Simulation summary

* AuO6SbTe (C2): r²SCAN density 6.60 g/cm³, energy above the convex hull of competing phases 64 meV atom⁻¹, cohesive energy of the solid 3.72 eV/atom
* CoFe5HfZr2 (P-3m1): r²SCAN density 8.80 g/cm³, energy above the convex hull of competing phases 17 meV atom⁻¹, cohesive energy of the solid 5.31 eV/atom, density of states at the Fermi level 0.60 per eV per atom
* As2LaNi2 (P4/nmm): r²SCAN density 7.92 g/cm³, cohesive energy of the solid 4.72 eV/atom, density of states at the Fermi level 0.38 per eV per atom
* CoGd16O40Si7 (P1): r²SCAN density 6.78 g/cm³, energy above the convex hull of competing phases 12 meV atom⁻¹, cohesive energy of the solid 6.82 eV/atom
* lanthanum sulfide chloride (P4/nmm): r²SCAN density 4.17 g/cm³, energy above the convex hull of competing phases 26 meV atom⁻¹, cohesive energy of the solid 5.35 eV/atom; vs expt.: LaSCl (orthorhombic, α-CeSI type, Pbca): density = 4.16 g/cm³ (X-ray density, X-ray powder diffraction)
* Sr2Hf6N9 (P-31m): r²SCAN density 9.64 g/cm³, energy above the convex hull of competing phases 0 meV atom⁻¹, cohesive energy of the solid 6.78 eV/atom, density of states at the Fermi level 0.16 per eV per atom
* CoGe2Ni3Si2 (Pmn21): r²SCAN density 7.27 g/cm³, energy above the convex hull of competing phases 53 meV atom⁻¹, cohesive energy of the solid 4.80 eV/atom, density of states at the Fermi level 0.28 per eV per atom
* BiCeHf10O24 (P1): r²SCAN density 9.66 g/cm³, energy above the convex hull of competing phases 48 meV atom⁻¹, cohesive energy of the solid 7.36 eV/atom
* CuPb2Tl2 (P4bm): r²SCAN density 11.01 g/cm³, energy above the convex hull of competing phases 131 meV atom⁻¹, cohesive energy of the solid 2.63 eV/atom, density of states at the Fermi level 0.50 per eV per atom
* Pd16Ta5Ti7 (Pmmm): r²SCAN density 11.12 g/cm³, energy above the convex hull of competing phases 3 meV atom⁻¹, cohesive energy of the solid 5.48 eV/atom, density of states at the Fermi level 0.63 per eV per atom
* CrLiTe2 (R-3m): r²SCAN+rVV10 density 5.58 g/cm³, energy above the convex hull of competing phases 31 meV atom⁻¹, cohesive energy of the solid 3.31 eV/atom
* Ba2CsLiNb2O10Ti (P4/nmm): r²SCAN density 5.71 g/cm³, energy above the convex hull of competing phases 21 meV atom⁻¹, cohesive energy of the solid 6.10 eV/atom
* Ce4Si3 (I-43d): r²SCAN+rVV10 density 5.78 g/cm³, energy above the convex hull of competing phases 16 meV atom⁻¹, cohesive energy of the solid 5.20 eV/atom, density of states at the Fermi level 0.84 per eV per atom
* BiMnS3SbSe (Cmc21): r²SCAN+rVV10 density 5.52 g/cm³, energy above the convex hull of competing phases 16 meV atom⁻¹, cohesive energy of the solid 3.53 eV/atom
* LiPaO3 (R-3m): r²SCAN+rVV10 density 7.72 g/cm³, energy above the convex hull of competing phases 25 meV atom⁻¹, cohesive energy of the solid 6.83 eV/atom
* manganese metasilicate (P21/c): r²SCAN+U density 3.78 g/cm³, energy above the convex hull of competing phases -1 meV atom⁻¹; vs expt.: density = 3.819 g/cm³ (primitive clinopyroxene)
* Pt2Se22Sn12Ta5 (P1), no spin: r²SCAN+rVV10 density 7.40 g/cm³, cohesive energy of the solid 4.36 eV/atom, density of states at the Fermi level 0.251 per eV per atom
* Ti2TaNbAu2N2 (P21/m): r²SCAN density 11.72 g/cm³, energy above the convex hull of competing phases 67 meV atom⁻¹, cohesive energy of the solid 5.99 eV/atom, density of states at the Fermi level 0.71 per eV per atom
* La2O32Sr29 (I4/mmm): r²SCAN density 5.03 g/cm³, energy above the convex hull of competing phases 25 meV atom⁻¹, cohesive energy of the solid 5.40 eV/atom
* CoMoZn (F-43m): r²SCAN density 8.39 g/cm³, cohesive energy of the solid 3.61 eV/atom, density of states at the Fermi level 0.909 per eV per atom
* CsLuSc2Zr2N6 (P-3m1): r²SCAN density 4.99 g/cm³, energy above the convex hull of competing phases 25 meV atom⁻¹, cohesive energy of the solid 6.20 eV/atom, density of states at the Fermi level 0.11 per eV per atom
* BaPd4Tc26Ti28 (P4/mmm): r²SCAN density 8.02 g/cm³, energy above the convex hull of competing phases 40 meV atom⁻¹, cohesive energy of the solid 5.83 eV/atom, density of states at the Fermi level 0.76 per eV per atom
* Rb3Ti8N12 (P-3m1): r²SCAN density 4.48 g/cm³, energy above the convex hull of competing phases 50 meV atom⁻¹, cohesive energy of the solid 5.60 eV/atom, density of states at the Fermi level 0.29 per eV per atom
* double perovskite IrLa2MgO6: r²SCAN density 7.88 g/cm³, energy above the convex hull of competing phases -17 meV atom⁻¹, cohesive energy of the solid 6.15 eV/atom
* Bi2S5Sn2 (Pnma): r²SCAN density 5.78 g/cm³, energy above the convex hull of competing phases 31 meV atom⁻¹, cohesive energy of the solid 3.30 eV/atom
* CCu6Ge5O18 (P-1): r²SCAN+U density 3.60 g/cm³, energy above the convex hull of competing phases 100 meV atom⁻¹
* Al18Ga4Mg2Na2NiO41Ti2 (Cm): r²SCAN density 3.94 g/cm³, energy above the convex hull of competing phases 64 meV atom⁻¹, cohesive energy of the solid 5.99 eV/atom
* magnesium sulfide (P4mm): r²SCAN density 2.56 g/cm³, energy above the convex hull of competing phases 56 meV atom⁻¹, cohesive energy of the solid 3.95 eV/atom; vs expt.: MgS (Fm-3m): cohesive energy = 4 eV per atom (from formation heats); MgS (cubic, Fm-3m): density = 2.68 g/cm³ (298 K)
* CGe2Mo2 (P63/mmc): r²SCAN density 7.90 g/cm³, cohesive energy of the solid 5.33 eV/atom, density of states at the Fermi level 0.427 per eV per atom
* BaC2Ni (I-4m2): GGA-PBEsol density 4.52 g/cm³, energy above the convex hull of competing phases 152 meV atom⁻¹
* O4RhTa (P2/c): r²SCAN density 8.58 g/cm³, energy above the convex hull of competing phases 10 meV atom⁻¹, cohesive energy of the solid 6.28 eV/atom
* Ge4HfNb3Sb3Te (P4mm): GGA-PBEsol density 8.95 g/cm³, energy above the convex hull of competing phases 24 meV atom⁻¹, density of states at the Fermi level 0.33 per eV per atom